Compound & Space group & Case & Theory & Result \\
\hline
La8Ge5Bi & I-4, no. 82 & species: N2 O2 & r²SCAN & negative of the reaction energy for N2 uptake 5.28 eV per molecule; relative mass taken up as N2 in the first step 0.6 %; negative of the reaction energy for O2 uptake 11.75 eV per molecule; relative mass taken up as O2 in the first step 0.7 % \\
Y5Ge4 & Cmce, no. 64 & species: N2 & r²SCAN & negative of the reaction energy for N2 uptake 5.38 eV per molecule; relative mass taken up as N2 in the first step 1.9 % \\